reaction MoHCp2* → MoCp2* + H* on Si-terminated tetragonal MoSi2(112) by RPBE//rev-vdW-DF2 => activation barrier from the adsorbed reactant 0.31 eV
N_O in amorphous In-Ga-Zn-O (In:Ga:Zn = 5:1:3), oxygen position formerly bound to one gallium (1.85 Å) and two zinc atoms (1.94, 1.95 Å) by DD-PBE0 (remark: a learned potential made the glass; not checked against measurements, and a related check on crystals missed; one site in one model) => transition level below conduction band (+1/-1) 1.08 eV, transition level above valence band (+1/-1) 1.89 eV
alpha-germanium monotelluride, Li incorporated on the Ge sublattice (LiGe), atoms exchanged with reservoirs of the pure elements by rev-vdW-DF2 with HSE06 band edges (remark: not checked against measurements) => formation energy with Fermi level in mid gap -1.61 eV, most stable charge with Fermi level in mid gap -1 e
a-InGaZnO$_4$ model prepared by cooling at 3 K/ps, O atom (neighbours Ga at 1.88 Å (which has 4 O), Ga at 1.89 Å (3 O), Ga at 1.92 Å (4 O); 3.01 Å from the defect) at an O vacancy (charge 0; the missing O was bonded to 1 In and 2 Ga; nearest metals Ga at 1.7 Å, In at 1.9 Å, Ga at 2.4 Å, In at 3.3 Å and Ga at 3.4 Å) by r2SCAN with half a core hole (remark: such values missed their lab check; a learned potential made the glass) => shift of the onset of the O K-edge absorption (relative to the same atom without the defect) 0.13 eV, shift of the centroid of the O K-edge absorption (relative to the same atom without the defect) 0.33 eV
near-surface diffusion of atomic N into the Ru(0001) slab, 1.7 × 10¹⁴ N atoms/cm², from the preferred adsorption site to the preferred site up to 2.15 Å below the surface by rev-vdW-DF2 + harmonic transition-state theory => log10 of the rate constant in s⁻¹ (200 °C) -16.5, log10 of the rate constant in s⁻¹ (300 °C) -11.4, log10 of the rate constant in s⁻¹ (400 °C) -7.8
amorphous phase of In-Ga-Zn-O with 2:2:1 cation stoichiometry, Ga atom (bonded to 4 O; 3.01 Å from the defect) at interstitial H (charge -1; as H on metal; nearest metals In at 1.9 Å, In at 2.0 Å, Ga at 2.8 Å, Ga at 3.0 Å and In at 3.3 Å) by r2SCAN (remark: such values missed their lab check; a learned potential made the glass; usually not the lowest form at this charge) => quadrupole coupling C_Q of ⁷¹Ga 14.0 MHz, field-gradient asymmetry η 0.85
HCHO/Rh(111) adsorption system by optB88-vdW//rev-vdW-DF2 (remark: the same calculation in rev-vdW-DF2 missed its lab check on binding energies) => harmonic free energy of adsorption at 10 Pa (200 °C) 0.19 eV, harmonic free energy of adsorption at 10 Pa (300 °C) 0.45 eV, harmonic free energy of adsorption at 10 Pa (400 °C) 0.71 eV
the reaction cyclo[CH(SiH3)CHCHCHCH]* → (Cp)* + SiH3* on Co/Si-terminated CoSi2(110) by optB88-vdW//rev-vdW-DF2 (remark: not checked against measurements) => reaction energy (each species adsorbed separately) -0.64 eV
periclase (magnesia), Ni diffusing interstitially, path: the lowest for long-range travel, charge 0 by r2SCAN (remark: not checked against measurements) => lowest principal value of the saddle's elastic dipole less the ground state's orientation average (positive if it expands the crystal) -6.0 eV, middle principal value of the saddle's elastic dipole less the ground state's orientation average (positive if it expands the crystal) -2.0 eV, highest principal value of the saddle's elastic dipole less the ground state's orientation average (positive if it expands the crystal) 5.8 eV
amorphous phase of In-Ga-Zn-O with 1:1:4 cation stoichiometry, O atom (bonded to 2 Ga and 1 Zn; 3.07 Å from the defect) at interstitial H (charge -1; as a hydroxyl; nearest metals Zn at 2.2 Å, Zn at 2.4 Å, Zn at 2.4 Å, Ga at 2.6 Å and In at 2.9 Å) by r2SCAN (remark: not checked against measurements; a learned potential made the glass; it may ionize in a larger cell; metals trap two of the electrons, and in HSE06 such forms are almost never as stable as charge +1; without the cell's charged background, about 0.2 eV higher per unit of positive charge; with the core hole its sign may differ) => initial-state O 1s binding-energy shift (relative to its element's mean in the defect-free film) -0.05 eV, initial-state O 1s binding-energy shift (relative to the same atom without the defect) -0.15 eV
fluorinated hexagonal wurtzite (P6_3mc) ZnO(10$\bar{1}$0) with 11.9 F/nm², reaction Zn(acac)2* → Zn vacancy + Zn(acac)2(g) at a top Zn atom (originally bonded to 4 F and 1 O), 1.34 nm² surface cell by ωB97M-V//r2SCAN+rVV10 (remark: not checked against measurements; crowded by its periodic images; the surface is metastable, as it has a lower form) => desorption energy of the etch product 3.05 eV
initial complex formed between WO$_2$Cl$_2$ and CH$_3$OH in the gas phase before protolytic cleavage to WO$_2$(CH$_3$O)Cl and HCl, multiplicity = 1 by ωB97M-V//ωB97X-D3(BJ) (remark: not checked against measurements) => enthalpy at 298 K relative to the separated reactants -53.7 kJ/mol
pristine cobalt (0001) substrate, C atom (in C8H10O2Ru; bonded to 2 H, C and Ru; one of 2 alike) of the adsorbed product of the step Ru(dmbd)(CO)3 → Ru(dmbd)(CO)2* + CO* (dmbd = 2,3-dimethylbutadiene), surface concentration Γ = 1.19 nm⁻² by PBEsol ΔSCF on r2SCAN+rVV10 geometries (remark: not checked against measurements; the product may have lower forms) => core-level C 1s binding-energy shift (relative to C bonded to 2 H, C and Ru in gaseous Ru(dmbd)(CO)3, after adding the adsorbate-free surface's work function) -1.32 eV
reaction Pt(CH3)3(Cp)* → Pt(cyclo[CCHCHCHCH])(CH3)3* + H* on Si-terminated PtSi(011) (axes b < a < c) by optB88-vdW//rev-vdW-DF2 (remark: this method puts whole depositions too far uphill) => reaction energy (each species adsorbed separately) -1.61 eV
clean (110) surface of tungsten, reaction MoCl5 → MoCl4* + Cl* at a full inhibitor layer of tris(dimethylamino)(methyl)silane (bound by SiMe(NMe2)3 → SiC5H15N2* + C2H6N*; 1.3 per nm²), less one molecule per cell,, 1.48 nm² supercell, gas pressure 10 Pa by transition-state theory on rev-vdW-DF2//r2SCAN+rVV10 (remark: not checked against measurements; with estimated vibrations) => Arrhenius activation energy of the reaction from the adsorbed state (400 °C) 0.54 eV, log10 of the rate constant of the reaction from the adsorbed state in s⁻¹ (400 °C) 9.2, log10 of the forward rate per site in s⁻¹, ignoring the reverse reaction (400 °C) 4.1
α-gallia, Zr incorporated on the Ga sublattice (ZrGa), defects of charge +1 at 1 × 10²⁰ cm⁻³, no scattering by free electrons or holes by HSE06 (partly with r2SCAN force constants) + T-matrix and Boltzmann transport (remark: the same calculation in r2SCAN missed its lab check on dopants that give free carriers; the defect's scattering is probably a little low) => mean phonon-defect scattering rate from the force-constant change alone (1.5 THz) 0.46 ns⁻¹, mean phonon-defect scattering rate from the force-constant change alone (2 THz) 1.7 ns⁻¹, mean phonon-defect scattering rate from the force-constant change alone (3 THz) 16 ns⁻¹, mean phonon-defect scattering rate from the force-constant change alone (4 THz) 57 ns⁻¹, mean phonon-defect scattering rate from the force-constant change alone (6 THz) 29 ns⁻¹, mean phonon-defect scattering rate from the force-constant change alone (8 THz) 89 ns⁻¹
the reaction Ta(NH3)I2* → TaI2* + NH3* on N-terminated ε-TaN(10-11) by rev-vdW-DF2 (remark: this method puts whole depositions too far uphill) => reaction energy (each species adsorbed separately) -0.26 eV
clean TiN(100), reaction Ru(dmbd)(CO)3 → Ru(dmbd)(CO)2* + CO* (dissociative adsorption; dmbd = 2,3-dimethylbutadiene), 1.16 nm² surface cell by rev-vdW-DF2//r2SCAN+rVV10 (remark: not checked against measurements; a further reaction gives a lower product) => reaction energy (from the separated reactants to the product) -0.73 eV
single N atom on freestanding pristine hexagonal 2L-SiO$_2$ by r2SCAN+rVV10 (remark: the atom probably desorbs more easily than it passes) => zero-point correction to the barrier to pass through the sheet from where it lands 0.02 eV
the gas-phase dissociation GeCp(OH) → GeCp + OH by r2SCAN-D4//ωB97X-D3(BJ) (remark: not checked against measurements) => bond dissociation energy at 0 K 4.25 eV
gas-phase reaction Ir(EtCp)(chd) → Ir(chd) + EtCp, chd: 1,3-cyclohexadiene by a collision-limit estimate on ωB97M(2)//PBE0-D3(BJ) with Lindemann falloff (remark: not checked against measurements) => log10 of an upper bound on the rate constant in s⁻¹ (300 °C, in 100 Pa of N2) -29.7
breaking of the silicon-silicon bond in Si(SiH$_3$)$_2$(OH)-SiH$_3$ (a molecular model of silicon) by the HF$_2$⁻ ion in water, extra explicit waters: 6, etchant: 1 M, mechanism: associative by PBE0-D3(BJ)/SMD//B3LYP-D4 (remark: this method missed its lab check) => Gibbs energy barrier at 25 °C (largest rise from the reactants or any minimum reached first) 87.8 kJ/mol, log10 of the Eyring rate per bond in s⁻¹ (25 °C, 1 mol/L of etchant) -2.6
solid Co(C9H15O2)3 (C9H15O2 has SMILES CCCCC(C(C)=O)=C(C)[O-]), molecular solid, space group: P$\bar{1}$, formula units per primitive cell: 2 by rev-vdW-DF2 => density 1.317 g/cm³, lowest optical phonon wavenumber at Γ 26 cm-1
NH$_3$ on EtCp-precovered Ir(111) (1.9 EtCp/nm²), surface cell area 1.61 nm² by rev-vdW-DF2 (remark: this method missed its lab check on clean surfaces; the clean surface's cell may differ in width) => change in adsorption energy from the clean surface (positive if weaker) 0.38 eV